First-principles data

Compound & Symmetry & Case & Functional & Remark & Result \\
\hline
aqueous [MoO(OH)5]²⁻ & - & distorted octahedral, doublet & ωB97M-V/SMD//B3LYP-D4 with no outer waters & - & IAO charge on Mo 1.79 e; average IAO charge per hydroxide ligand -0.62 e; net charge on the oxo O atom from IAO population analysis -0.71 e; IAO charge on the most positive H 0.376 e; Mo spin population 0.97 \\
CH$_2$CHCH$_2$O* dissociation to CH$_2$CHCH$_2$* + O* at the (0001) surface of cobalt & - & - & harmonic transition-state theory on optB88-vdW//rev-vdW-DF2 & the same calculation in rev-vdW-DF2 missed its lab check on barriers & log10(k$_1$/s⁻¹), forward step, T = 200 °C 8.9; log10(k$_1$/s⁻¹), forward step, T = 300 °C 9.6; log10(k$_1$/s⁻¹), forward step, T = 400 °C 10.2; lg(k$_{rev}$/s⁻¹) at 300 °C, site-normalised, unit coverages 2.3 \\
gas-phase reaction HfI4 + Si(CH3)(OSiH3)3 → Hf(CH3)I3 + SiI(OSiH3)3 & - & second reactant: a molecular model of a methyl; surface modeled: a low-k organosilicate & ωB97X-D3(BJ) & - & d(Hf–C) of the new bond in the first product 2.16 Å; BO_Mayer(Hf–C) of the new bond in product 1 1.14; net atomic charge of Hf in the first product by Hirshfeld partitioning 0.49 e; Si-I distance (new bond, second product) 2.43 Å; Mayer bond order (MBO) of the newly formed Si–I bond in the second product 1.07; q$_{Hirshfeld}$(Si) at the reaction site in the second product 0.53 e \\
low-density a-InGaZnO$_4$ model with ρ = 5.24 g·cm⁻³ & - & In atom (bonded to 5 O and 1 H; to 5 O without the defect; 2.26 Å from the defect) at an O vacancy holding two H (charge 0; as two H on metals; the missing O was bonded to 1 In, 1 Ga and 1 Zn; nearest metals Ga at 1.7 Å, Zn at 1.8 Å, In at 2.7 Å, Zn at 2.8 Å and In at 3.5 Å) & r²SCAN & such values missed their lab check, which had only other elements; a learned potential made the glass & ¹¹⁵In C_Q 221 MHz; EFG tensor asymmetry 0.56 \\
β-Si3N4(0001) with 6.0 NH2 and 6.0 NH per nm² & - & reaction Mo(CO)6 → Mo(CO)5* + CO (neutral ligand's displacement), 1.50 nm² cell & HSE06-D3(BJ)//r2SCAN+rVV10 & not checked against measurements & E$_{ads}$ before reaction (negative = bound) -0.48 eV; energy of reaction between isolated reactants and isolated products 0.16 eV; overall reaction energy at the best site found, separated reactants to separated products -0.08 eV; E(adsorbed products) − E(separated reactants), before desorption 0.02 eV; desorption energy of the volatile product 0.14 eV \\
association equilibrium [WO$_4$]²⁻ + C$_2$H$_2$O$_4$ ⇄ [WO$_2$(C$_2$O$_4$)(OH)$_2$]²⁻ in aqueous medium & - & ligand, in any protonation state: oxalate & r2SCAN-D4/SMD//B3LYP-D4 with no outer waters & not checked against measurements, and ωB97M-V/SMD's mean absolute error on binding constants is 8.1 log units & logarithmic equilibrium constant log K at 25 °C 15.9 \\
an SnS-type monolayer of GeS & - & at +4% strain along the zigzag axis with the other axis held, relaxed from a polar start & r2SCAN+rVV10 & not checked against measurements & lattice parameter in the armchair direction 4.596 Å; in-plane lattice constant along zigzag 3.676 Å; thickness measured from the bottom atomic plane to the top atomic plane 2.58 Å; off-centre shift of the cations in the armchair direction 0.707 Å; 2D polarization (in-plane) 509 pC/m; mean effective charge of a metal cation over its polar off-centre shift 3.8 e \\
NiSi & Pnma & free-standing 1.84 nm thick (010) film, 11 atomic layers & PBEsol on rescaled r2SCAN geometries & - & density of states at the Fermi level 0.356 states/(eV atom) \\
gaseous W(N2) & - & name: (dinitrogen)tungsten & ωB97M-V//ωB97X-D3(BJ) & a ground state's spin is unsure & GS spin multiplicity 5 \\
amorphous In-Ga-Zn-O (In:Ga:Zn = 2:1:1) & - & In atom (bonded to 5 O at 2.11 to 2.22 Å), defect-free, quenched sample 5 & HSE06 on r2SCAN geometries & such values missed their lab check, which had only other elements; a learned potential made the glass & ¹¹⁵In C_Q -168 MHz \\
4H-SiC & P63mc & Rh on Si's site, on the hexagonal site of Si, net spin 2 μB at charge -1 and 3 μB at charge -2 & r²SCAN & such barriers missed their lab check, and real ones can be far lower & electron capture barrier E$_b$ (classical, CCD, initial charge state q = -1) 0.00 eV; non-radiative electron-capture barrier by Marcus theory, starting from charge state -1 0.00 eV \\
gaseous NiPr2 & - & name: diisopropylaminyl radical & ωB97X-D3(BJ) & - & vibrational zero-point energy 5.247 eV \\